{"compound": "amorphous InGaZnO4", "system": "O atom (bonded to 2 In, 1 Ga and 1 Zn; 3.16 Å from the defect) (the lower in coupling of 2 such) at an O vacancy holding one H (charge -1; as H on metal; the missing O was bonded to 1 Ga and 3 Zn; nearest metals Zn at 1.8 Å, Zn at 1.9 Å, Zn at 2.0 Å, Ga at 3.0 Å and In at 3.3 Å)", "method": "HSE06 on r2SCAN geometries", "remark": "such values missed their lab check; a learned potential made the glass; it may ionize in a larger cell; metals trap two of the electrons, and in HSE06 such forms are almost never as stable as charge +1", "C_Q (e²qQ/h) of ¹⁷O [MHz]": -2.99}